First-principles data

Mo substituting for one Co atom at a depth of 0.7 Å in Si-terminated CoSi$_2$(111) by r2SCAN+rVV10 on rescaled rev-vdW-DF2 geometries (remark: the same calculation in rev-vdW-DF2 missed its lab check on pure metals; the thin clean slab is slightly more stable with its upper planes slid) → substitution energy (Mo taken from solid Mo, Co returned to ferromagnetic solid Co) 1.52 eV
β-ZrF$_4$ (100) surface, reaction Zr(hfac)* + 3 F* → Zr vacancy + ZrF3(hfac)(g) at a top Zr atom (originally bonded to 6 F), 1.54 nm² surface cell by HSE06-D3(BJ)//r2SCAN+rVV10 (remark: not checked against measurements) → desorption energy of the etch product 3.61 eV
the gas-phase reaction SiCl(CH3)3 + C6H5OH → Si(CH3)3(OC6H5) + HCl, second reactant: a molecular model of a phenolic hydroxyl; surface modeled: an oxidised carbon mask, or a resist by PBE0-D3(BJ)//ωB97X-D3(BJ) (remark: not checked against measurements) → reaction enthalpy at 298 K 12.7 kJ/mol
amorphous InGaZnO$_4$, H atom (of a hydroxyl; nearest O at 0.984 and 1.83 Å; its O has Ga at 1.89 Å (which has 4 O), In at 2.25 Å (6 O)) at interstitial H (charge -1; as a hydroxyl; nearest metals Ga at 2.5 Å, In at 2.7 Å, In at 2.9 Å, In at 2.9 Å and Zn at 3.0 Å) by HSE06 on r2SCAN geometries (remark: such values missed their lab check, which had only other elements; a learned potential made the glass; it may ionize in a larger cell; metals trap two of the electrons, and in HSE06 such forms are almost never as stable as charge +1; includes a lasting rearrangement of the glass) → quadrupole coupling C_Q of ²H 0.233 MHz, field-gradient asymmetry η 0.05
Al$_3$Zr [I4/mmm], Al-rich by 0.2 at.%, D0_23 phase by PBEsol + transition-state theory with r2SCAN vibrations (remark: the same calculation in r2SCAN missed its lab check on diffusion in compounds; a lower path may exist) → Arrhenius activation energy at 300 °C of the net-transport (not tracer) diffusivity of whole formula units (in the basal plane) 3.56 eV, log10 of the net-transport (not tracer) diffusivity of whole formula units in cm²/s at 100 °C (in the basal plane) -49.6, log10 of the net-transport (not tracer) diffusivity of whole formula units in cm²/s at 300 °C (in the basal plane) -33.1, log10 of the net-transport (not tracer) diffusivity of whole formula units in cm²/s at 400 °C (in the basal plane) -28.4
amorphous Si4O5N2, reaction Si-N + HF → Si-F + H-N of one molecule with one Si-N bond, at one 1.71 Å bond picked as typical, with the attacked Si bonded to 1 O and 3 N, and the leaving N to 3 Si at angles of 113° and 119° to the bond by r2SCAN on r2SCAN+rVV10 geometries (remark: not checked against measurements; a learned potential made the glass) → energy of the molecule beside the bond before it reacts (relative to the free gas and the empty glass) -0.36 eV
Pca2₁ HfO$_2$ with 12.5% Ce on the cation sites, no applied stress, one quasirandom Hf$_{28}$Ce$_4$O$_{64}$ supercell, single-domain homogeneous reversal, Pbcm-mediated, O crossing from one side of the cation planes to the other by GGA-PBEsol (remark: not checked against measurements) → switching barrier 163.8 meV per formula unit, energy of the reversed state relative to the start, with the dopants left in place -0.3 meV per formula unit, spontaneous polarization (half the charge switched along c) 71.4 μC/cm²
Ru(0001) (clean surface), S atom (in F3S; bonded to 3 F, and to Ru of the surface) of reacted SF6 (split into F3S (on Ru) and 3 × F (on Ru)), θ = 0.99 nm⁻² by PBEsol ΔSCF on r2SCAN+rVV10 geometries (remark: not checked against measurements; other products may be lower) → core-level S 2p3/2 binding-energy shift (relative to S bonded to 6 F in gaseous SF6, after adding the adsorbate-free surface's work function) -7.40 eV
B2H6 adsorbed on Si(100)-(2×1), with one OH and one H on each dimer, and every OH on the same side of the row, coverage 0.85 per nm², intact by r2SCAN+rVV10 (remark: not checked against measurements) → adsorption energy (negative if bound) -0.25 eV
fcc Ir(100) with one adsorbed N atom per cell, 118 Å² surface cell by r²SCAN (remark: not checked against measurements) → fraction of reflected electrons that keep their in-plane wavevector 0.72, fraction of electrons reflected into another band 0.28
unsupported 4-cation-layer (001) slab cleaved from ferroelectric o-HfO$_2$ (Pca21), P ∥ c, F⁻(ads) on the P+ face and substitutional F_O on the P− face, 1 of each per 26 Å² cell by r2SCAN+rVV10 (remark: not checked against measurements) → mean bond length of F bound to 2 cations (at the polarization's negative face) 2.13 Å, mean Bader charge of F bound to 2 cations (at the polarization's negative face) -0.76 e, mean bond length of O bound to 2 cations (at the polarization's negative face) 1.98 Å, mean Bader charge of O bound to 2 cations (at the polarization's negative face) -1.20 e, mean bond length of O bound to 3 cations (at the polarization's negative face) 2.16 Å, mean Bader charge of O bound to 3 cations (at the polarization's negative face) -1.34 e
reaction Ti(NH2)CpCl2* + H* → Ti(NH2)CpCl* + HCl* on N/Ti-terminated TiN(100) by harmonic transition-state theory on r2SCAN+rVV10//rev-vdW-DF2 (remark: the same calculation in rev-vdW-DF2 missed its lab check on barriers; only an estimate, as no saddle converged; a reactant or product has no intact minimum) → log10 of the forward rate constant in s⁻¹ (200 °C, per site at unit coverages) -14.8, log10 of the forward rate constant in s⁻¹ (300 °C, per site at unit coverages) -9.6, log10 of the forward rate constant in s⁻¹ (400 °C, per site at unit coverages) -6.0
gaseous VCl3(SMe)⁺, singlet, cation of: trichloro(methanethiolato)vanadium by ωB97X-D3(BJ) → Hirshfeld charge on the V atom 0.40 e, least positive Hirshfeld charge on one Cl atom 0.07 e, most positive Hirshfeld charge on one Cl atom 0.11 e, Hirshfeld charge on the methanethiolato ligand 0.36 e
HfZrO$_4$ [Pc], lanthanum incorporated on the hafnium sublattice, polar orthorhombic phase, Hf and Zr in alternate (001) planes, charge +1, spin 1, about C1 symmetry, nucleus: O with 1 O at 2.08 Å, 2 Hf at 2.20 to 2.26 Å and 2 Zr at 2.21 to 2.32 Å, 6.37 Å from the atom with the most spin by HSE (remark: a lower, rearranged state exists; the defect's images may have set the spin's place) → net p spin on the atom (in its PAW sphere) 0.336 electrons
gas-phase dissociation BMeBr2⁺ → BBr2 + CH3⁺ by ωB97M-V//ωB97X-D3(BJ) (remark: not checked against measurements) → dissociation energy at 0 K 4.23 eV
cyclo[C(CH3)CH2CH2CHCHCH] adsorbed on Mo(110) by detailed balance with unit sticking on r2SCAN+rVV10//rev-vdW-DF2 (remark: the same calculation in rev-vdW-DF2 missed its lab check on binding energies) → log10 of the desorption rate constant in s⁻¹ (200 °C) -13.0, log10 of the desorption rate constant in s⁻¹ (300 °C) -7.5, log10 of the desorption rate constant in s⁻¹ (400 °C) -3.6